First-principles data

Nb_W–H_ad defect pair in a free-standing trigonal-prismatic (2H) WSe2 monolayer was studied in hybrid DFT (HSE06) (remark: the same atoms are lower as another defect; not checked against measurements), where its pair binding energy for neutral pair from neutral constituents (> 0 is attractive) equals 1.57 eV.
Within r2SCAN+rVV10, N on S's site beside N on S's site in the same plane in free-standing monolayer 2H-WS2 (remark: not checked against measurements) is found to have a pair binding energy for neutral pair from neutral constituents (> 0 is attractive) of 0.25 eV.
Within rev-vdW-DF2, Ti on Mo's site beside a vacancy of S in free-standing monolayer 2H-MoS2 (remark: not checked against measurements) is found to have a pair binding energy for neutral pair from neutral constituents (> 0 is attractive) of 0.43 eV.
Within hybrid DFT (HSE06), Ti_Mo–H_ad defect pair in a free-standing trigonal-prismatic (2H) MoTe2 monolayer (remark: the same atoms are lower as another defect; not checked against measurements) is found to have a pair binding energy for neutral pair from neutral constituents (> 0 is attractive) of 1.08 eV.